zincite (zinc monoxide), substitutional Na impurity at the Zn site complexed with a substitutional S impurity at the O site (NaZn–SO), charge 0, spin 1/2, about C3v symmetry, nucleus: Zn with 4 O at 1.94 to 2.01 Å, 5.04 Å from the atom with the most spin, mean of 3 alike
functional: r2SCAN on HSE06 geometries
remark: this charge is never the stable one
quadrupole coupling eQVzz/h of ⁶⁷Zn: 4.64 MHz
net spin on the atom (in its Voronoi cell): 0.006 electrons

corundum (aluminum(III) oxide), substitutional Zn impurity at the Al site complexed with a substitutional Zn impurity at the Al site (ZnAl–ZnAl), charge 0, spin 1, about Ci symmetry, nucleus: Zn with 6 O at 1.91 to 2.16 Å, part of the defect, 1.98 Å from the atom with the most spin, mean of 2 alike
functional: HSE06
remark: HSE06, which gave the structure, may spread the hole too far; the sign means little, as η is near 1
quadrupole coupling eQVzz/h of ⁶⁷Zn: -14.2 MHz
field-gradient asymmetry η: 0.98

β-Ga2O3 [C2/m], Fe on Ga's site next to Zn on Ga's site, charge +2, spin 3, on the Ga site with 4 O at a mean 1.84 Å and the Ga site with 6 O at a mean 2.00 Å, about C1 symmetry, nucleus: Zn with 4 O at 1.89 to 2.00 Å, part of the defect, 3.3 Å from the atom with the most spin
functional: PBEsol on HSE06 geometries
remark: the ground state is unsure; not a gapped ground state in this method
quadrupole coupling eQVzz/h of ⁶⁷Zn: -18.0 MHz
net spin on the atom (in its Voronoi cell): 0.032 electrons

α-gallium mononitride, substitutional Mg impurity at the Ga site complexed with a substitutional Zn impurity at the Ga site (MgGa–ZnGa), charge 0, spin 1, about Cs symmetry, nucleus: Zn with 4 N at 1.97 to 2.08 Å, part of the defect, 2.08 Å from the atom with the most spin
functional: PBEsol on HSE06 geometries
remark: probably depends on the cell's size; not a gapped ground state in this method
quadrupole coupling eQVzz/h of ⁶⁷Zn: 15.6 MHz
net spin on the atom (in its Voronoi cell): 0.061 electrons

wurtzite aluminium nitride, substitutional Zn impurity at the Al site complexed with a substitutional Zn impurity at the Al site (ZnAl–ZnAl), charge 0, spin 1, about Cs symmetry, nucleus: Zn with 4 N at 1.97 to 2.20 Å, part of the defect, 2.2 Å from the atom with the most spin
functional: HSE06
remark: sensitive to the k-mesh
quadrupole coupling eQVzz/h of ⁶⁷Zn: 51.7 MHz
field-gradient asymmetry η: 0.04
net spin on the atom (in its Voronoi cell): 0.049 electrons
net s spin on the atom (in its PAW sphere): -0.011 electrons
net p spin on the atom (in its PAW sphere): 0.018 electrons
net d spin on the atom (in its PAW sphere): 0.044 electrons